First-principles data

[r2SCAN-D4//ωB97X-D3(BJ)] gas-phase ligand exchange between TaH2(CH3)Cl2 and SiH4 to form TaH3Cl2 and SiH3CH3 (remark: not checked against measurements): activation enthalpy at 298 K (from separated reactants, singlet path) = 85.1 kJ/mol
[PBE0-D3(BJ)/SMD//B3LYP-D4] NH2O⁻-induced splitting of the Si–N bond of the water-solvated silicon nitride cluster Si(NH2)3-N(SiH3)2, associative pathway, 3 additional explicit waters, etchant concentration 1 mol/L (remark: this method missed its lab check; ωB97M-V's Si-N barriers are far below those from measured etch rates): Gibbs energy barrier at 25 °C (largest rise from the reactants or any minimum reached first) = 61.1 kJ/mol, log10 of the Eyring rate per bond in s⁻¹ (25 °C, 1 mol/L of etchant) = 2.1
[HSE06 ΔSCF on r2SCAN+rVV10 geometries] AlN(0001) with OH (θ = 3/4) and H2O (θ = 1/4) coadsorbed on separate top-layer Al atoms, N atom (in C8H26HfN4; bonded to 2 C and Hf; one of 2 alike) of reacted Hf(NMe2)4 (turned into C8H26HfN4 (with H2 from the slab, on O)), surface concentration Γ = 1.00 nm⁻² (remark: not checked against measurements; the slab has an unscreened polarization field; the surface is metastable, as it has a lower form; other products may be lower): core-level N 1s binding-energy shift (relative to N bonded to 2 C and Hf in gaseous Hf(NMe2)4) = 0.72 eV
[PBEsol on HSE06 geometries] 4H-SiC, scandium–vacancy complex (ScSi–VC), 4H polytype, charge 0, spin 1/2, on the hexagonal site of C and the quasi-cubic site of Si, about Cs symmetry, nucleus: Si with 3 C at 1.85 to 1.90 Å, 3.23 Å from the atom with the most spin, mean of 2 alike: net spin on the atom (in its Voronoi cell) = 0.077 electrons
[DFT (r2SCAN)] alpha-quartz GeO2 [P3121], interstitial Ga, in the lowest form on its migration path (remark: a rival form or path lies close; not checked against measurements): relaxation volume (charge +3, Fermi level at the valence band top) = 0.2 Å³, relaxation volume (charge +3, Fermi level at the conduction band bottom) = 20.2 Å³
[PBEsol + non-self-consistent spin-orbit coupling on rescaled r2SCAN geometries] Ta2N [P-3m1], free-standing 1.17 nm thick (01-11) film, 15 atomic layers, both faces Ta-terminated and cut 0.18 Å above the next N layer, 300 K, current along [11-2-3] (remark: not checked against measurements): ballistic conductance per width = 7.60 G₀/nm, ballistic conductance per cross-sectional area = 0.505 ×10¹⁵ S/m², ratio to the bulk's ballistic conductance per area = 0.629, ratio to the bulk's conductivity (at the same constant relaxation time) = 0.334
[ωB97M-V//r2SCAN+rVV10] low-cristobalite SiO2(101) with 4.9 single silanol groups per square nanometre, reaction O-Ni(dmap)* + H2O → O-Ni(OH)* + Hdmap (co-reactant's ligand exchange; following O-H* + Ni(dmap)2 → O-Ni(dmap)* + Hdmap; the grafted Ni is bonded to one O of the surface; dmap = 1-dimethylamino-2-propoxo), 1.63 nm² supercell (remark: r2SCAN+rVV10 missed its lab check on barriers; a higher saddle may lie on the way; the reference surface isn't in its lowest form; the reference surface relaxed to a lower form): activation barrier (from the adsorbed state) = 0.50 eV, transition-state energy (relative to the separated reactants) = -0.25 eV, reverse barrier (from the adsorbed products) = 0.11 eV, overall barrier (largest rise from any state to a later one, desorption included) = 2.00 eV
[DFT (r2SCAN)] O vacancy with added NH near the interface of SiO2 on relaxed Si0.25Ge0.75(001), 0.0 Å into the a-SiO2 from interface 1 (remark: one site in one model; this method missed its lab check): N-H bond length (charge state 0) = 1.020 Å, harmonic N-H stretch wavenumber (charge state 0) = 3426 cm-1, anharmonic N-H stretch wavenumber (charge state 0) = 3268 cm-1, harmonic N-D stretch wavenumber (charge state 0) = 2503 cm-1, anharmonic N-D stretch wavenumber (charge state 0) = 2419 cm-1
[DD-r2SCAN] m-HfO2, sulfur–yttrium complex (SO–YHf), minimum-energy configuration at every charge state (remark: not checked against measurements): relaxation volume (charge +3, Fermi level at the valence band top) = 17.7 Å³, relaxation volume (charge +3, Fermi level at the conduction band bottom) = 21.5 Å³, slope of the formation energy with tensile biaxial strain in the (001) plane (charge +3, Fermi level at the valence band top) = -315 meV/%, slope of the formation energy with tensile strain under uniaxial stress along [100] (charge +3, Fermi level at the valence band top) = -154 meV/%
[DFT (r2SCAN)] one chlorine atom introduced into the amorphous Ti42Si8N50 structure, in one cell, at the highest saddle of the easiest endless path, with nearby atoms Ti 2.24, Ti 2.37, Si 2.44, Ti 2.47, N 2.57 Å away, without zero-point energy (remark: not checked against measurements; a most stable site has a host atom moved to another place, and a lower one may have been missed; for H in metallic glasses such barriers are mostly above the measured ones; a learned potential made the glass): activation energy of diffusion = 4.30 eV
[rev-vdW-DF2] 1,3-cyclohexadiene adsorbed on Rh(111) precovered with 7.9 CO per nm², 1.01 nm² cell, chd: 1,3-cyclohexadiene: net Bader charge on the adsorbate = 0.31 e, work function change on adsorption = -1.08 eV, highest harmonic wavenumber of the adsorbate = 3146 cm-1
[HISS + one-dimensional multiphonon theory with HSE06 coupling] ZrSiO4 [I41/amd], vacancy of O, net spin 1 μB at charge +1 and 0 μB at charge 0 (remark: one charge is never the lowest (negative U); other routes probably dominate; such values missed their lab check badly, and real capture can be far faster): direct multiphonon capture cross-section at 300 K (electron capture at charge +1) = 8.7e-22 cm²
[DFT (r2SCAN)] Al on Ga's site with added F near the interface of amorphous HfO2 on amorphous InGaZnO4, 1.0 Å into the amorphous InGaZnO4 from interface 1 (remark: one site in one model; not checked against measurements): binding energy (positive if bound) relative to a free F atom (Fermi level at the CBM of amorphous InGaZnO4) = 3.08 eV
[ωB97M-V/SMD//B3LYP-D4] aqueous Hf(OH)3-OHf(OH)3 + F⁻ reaction (Hf–O cleavage, HfO2 cluster model), microsolvated by 6 extra waters, 1 mol/L etchant, metal binds the entering ligand first (remark: this method missed its lab check; the metal has fewer neighbors than in many solids, so may react far more easily than its film; the metal may hold too few waters; ωB97M-V's barriers on metals are below measured ones; forms with a further bridge, which can be much lower, were left out): gas-phase electronic part of the Gibbs energy barrier at 25 °C = 13.6 kJ/mol, continuum solvation part of the Gibbs energy barrier at 25 °C = 28.0 kJ/mol, zero-point part of the Gibbs energy barrier at 25 °C = 1.0 kJ/mol, thermal enthalpy part of the Gibbs energy barrier at 25 °C = -4.0 kJ/mol, entropic (-TΔS) part of the Gibbs energy barrier at 25 °C = 8.8 kJ/mol
[DFT (r2SCAN)] Mo3Al [Pm-3n], Li migration by the vacancy mechanism, on Mo's site, paired with a vacancy of Mo (remark: this method missed its lab check; an upper bound): activation energy of diffusion at a fixed vacancy concentration = 2.66 eV
[ωB97M-V/SMD//B3LYP-D4] the second intermediate in the aqueous cleavage of the Sn-O bond of Sn(OH)3-OSn(OH)3 (a cluster model of SnO2) by HF, 6 further explicit waters, etchant at 1 mol/L, a path on which the metal first binds the new group; at this point: with the bond whole and a new group other than water on the metal: Sn-O Wiberg bond order (bond to the leaving group) = 0.18, intrinsic atomic orbital charge on the central Sn = 1.99 e, intrinsic atomic orbital charge on the leaving O = -0.71 e, Sn-F Wiberg bond order (new bond) = 0.47